DFT results

HfTiGe [I4/mmm], (001) surface, 7.4 Å film
functional: r2SCAN+SOC
work function: 3.26 eV